Calculated properties

| Formula | System | Theory | Remark | Log10 of the uptake rate on Ru(0001) over that on H-terminated cristobalite (150 °C) | Log10 of the uptake rate on Ru(0001) over that on H-terminated cristobalite (250 °C) | Log10 of the uptake rate on Ru(0001) over that on H-terminated cristobalite (350 °C) |
|---|---|---|---|---|---|---|
| bare Ru(0001) versus α-cristobalite SiO2(101) with 4.9 Si-H per nm² | initial uptake of tricarbonyl(trimethylenemethane)ruthenium after the inhibitor aniline (100 Pa; a full layer wherever it stays), precursor partial pressure 10 Pa | transition-state theory on optB88-vdW//r2SCAN+rVV10 (no better than guessing on published processes) | r2SCAN+rVV10 missed its lab check on sticking probabilities; first steps on ideal surfaces, not a film's selectivity; this approach missed its lab check on selectivity; uptake on H-terminated cristobalite may be too high; uptake on Ru(0001) may be too high | 18.9 | 15.9 | 13.8 |